Formula; Symmetry; Case; Theory; Remark; Result
Sc3ZrIn2C2; P-3m1; -; PET-OMAD-S (machine-learned potential); -; minimum optical phonon frequency ω_min at the Γ point (imaginary modes negative) 28.55 cm-1
VSn2Pt2S10; P-3m1; -; rev-vdW-DF2; -; "density 5.517 g/cm³; average nearest-neighbor distance ⟨dNN⟩ 2.472 angstrom; cell parameter a 3.574 angstrom; lattice parameter c 27.18 angstrom; mean S-site bond distance (CN = 3) 2.473 angstrom"
Se2S; P2_1; ε_biax = -3.6% in the (001) plane, all other strains zero; HSE06+D3; -; "average nearest-neighbor distance ⟨dNN⟩ 2.201 angstrom; shortest bond length from Se to its first coordination sphere 2.199 angstrom; maximum first-shell Se–neighbour separation r_max 2.351 angstrom"
Ni4Ti3; I4/mmm; -; OFR2; -; mean density of states in a window of roughly ±0.2 eV centred on EF 1.045 states/eV per atom
RbCl2; I4/mmm; -; DFT (LDA); -; computed minimum direct band gap 2.877 eV
Hf3TiRh4Ge4; Pm; -; DFT (r2SCAN); -; mean density of states in a window of roughly ±0.4 eV centred on EF 0.618 states/eV per atom
Ni2IrV2Si4; P3m1; under uniaxial strain of +2% in the [0001] direction; AM05+SOC; -; "mean density of states in a window of roughly ±0.2 eV centred on EF 0.625 states/eV per atom; largest single-site spin moment (m_max) 0.563 μ_B; maximum absolute m_orb over all atomic sites 0.017 μ_B"
Mn4PAs3; Pm; under uniaxial strain of +3.6% in the [001] direction; DFT (PBEsol); -; "maximum first-shell P–neighbour separation r_max 2.514 angstrom; avg. transverse strain εT -1.093 %"
AuAgMo16; C2/m; under uniaxial strain of +1.6% in the [100] direction; PET-MAD-S 1.6 (machine-learned potential); -; V/N 16.2 Å^3/atom
Rh3Mo2; I4/mmm; -; RPA@r2SCAN; doubtful: it includes the strain energy of another functional's geometry; formation energy per atom 0.07 eV per atom
IrLu3O6; R-3; -; DFT (r2SCAN); -; V/N 13.3 Å^3/atom
Sn2Hf; P6_422; -; DFT (PBEsol); -; mean density of states in a window of roughly ±0.2 eV centred on EF 0.397 states/eV per atom
InTi5; Cmmm; -; mBEEF; doubtful: it includes the strain energy of another functional's geometry; formation energy per atom -0.12 eV per atom
Al2PbZrO6; R3; R3 order with 23% unlike pairs; DFT (r2SCAN); doubtful; configurational energy relative to the ordered R3 structure containing 100% unlike pairs 75.12 meV per atom
Cu5Ti; F-43m; under uniaxial strain of +0.5% in the [110] direction; DFT (PBEsol); -; "mean density of states in a window of roughly ±0.2 eV centred on EF 0.705 states/eV per atom; strain energy per atom 0.183 meV per atom; uniaxial stress σ (positive in tension) 0.944 GPa"
Ir6Y2B; Fm-3m; +2% isotropic strain within the (001) plane; r2SCAN+SOC; -; computed band-gap energy 0.00 eV